Simulation summary

r2SCAN+rVV10 gives a (310) slab of Na2InGaTe4 (I-42m) a surface energy σ of 0.40 J/m2.
r²SCAN predicts that a (210) slab of Ag2O (disilver oxide) (Fd-3m) has a surface energy σ of 0.18 J/m2.
r²SCAN gives a (40-3) slab of Bi2Ti4O11 (bismuth tetratitanate) (C2/m) a surface energy σ of 0.78 J/m2.
Measurements on CaO (Fm-3m) find a mean surface energy of 1.31 J/m² (296 K, total surface energy, heat of solution). r²SCAN gives the (001) surface of CaO (Cmcm) a surface energy σ of 0.79 J/m2.
r²SCAN gives a (0001) slab of Zr8C7Te2 (P-3m1) a surface energy σ of 0.05 J/m2.
r²SCAN gives a (110) slab of Li6MgTe4 (P4_2/nmc) a surface energy σ of 0.37 J/m2.
r²SCAN predicts that a (100) slab of Sr2ErNbO6 (C2/m) has a surface energy σ of 1.21 J/m2.
r²SCAN predicts that a (01-18) slab of Hf2RhPdSnAs (R3m) (remark: may be polar) has a surface energy σ of 1.80 J/m2.
r2SCAN+D3 predicts that a (100) slab of NbAsO4 (P2_1/c) has a surface energy σ of 0.26 J/m2.
r²SCAN predicts that a (100) slab of LiAlF4 (lithium aluminum tetrafluoride) (P2_1/c) has a surface energy σ of 0.67 J/m2.
r²SCAN gives a (100) slab of CoTi7N8 (Fm-3m) a surface energy σ of 1.33 J/m2.
r2SCAN+rVV10 predicts that the (114) surface of SnSiSe4 (I-4) has a surface energy σ of 0.59 J/m2.
r²SCAN predicts that a (001) slab of LiAl5Te8 (P-42m) (remark: may be polar) has a surface energy σ of 0.34 J/m2.
r²SCAN gives the (331) surface of MgFeIr2 (Fm-3m) a surface energy σ of 2.42 J/m2.
r²SCAN gives the (10-13) surface of Mn2Ni3Ga (P63/mmc) a surface energy σ of 1.91 J/m2.
r2SCAN+rVV10 predicts that a (0001) slab of LiMg3IrPtGa2 (P3m1) has a surface energy σ of 0.83 J/m2.